[AFQMC on cohesion (with the RPA's size correction)] NaBC [P63/mmc]: cohesive energy by AFQMC = 4.96 eV per atom, share of the cohesive energy that comes from correlation = 30 %
[AFQMC on cohesion (with the RPA's size correction)] orthorhombic calcium lead aluminum oxide (CaPbAl4O8) [Imm2]: cohesive energy by AFQMC = 5.989 eV per atom, share of the cohesive energy that comes from correlation = 31 %
[AFQMC on cohesion (with the RPA's size correction)] tetragonal thallium mercury tin selenide (Tl2HgSnSe4) [I-42m]: cohesive energy by AFQMC = 2.817 eV per atom, share of the cohesive energy that comes from correlation = 55 %
[AFQMC on cohesion (with the RPA's size correction)] NaCl-type barium telluride: cohesive energy by AFQMC = 4.23 eV per atom, share of the cohesive energy that comes from correlation = 28 % [lab value: cohesive energy = 707 kJ/mol (heats of formation)]
[AFQMC on cohesion (with the RPA's size correction)] rhombohedral ZnAlSbTe [R3m]: cohesive energy by AFQMC = 2.98 eV per atom, share of the cohesive energy that comes from correlation = 46.5 %
[AFQMC on cohesion (with the RPA's size correction)] low quartz (silica): cohesive energy by AFQMC = 6.47 eV per atom, share of the cohesive energy that comes from correlation = 29 % [lab value: cohesive energy = 6.41 eV per atom (α-quartz)]
[AFQMC on cohesion (with the RPA's size correction)] orthorhombic lithium calcium nitride (LiCaN) [Pnma]: cohesive energy by AFQMC = 3.50 eV per atom, share of the cohesive energy that comes from correlation = 49 %
[AFQMC on cohesion (with the RPA's size correction)] double perovskite Ba2CaTeO6: cohesive energy by AFQMC = 5.13 eV per atom, share of the cohesive energy that comes from correlation = 42.6 %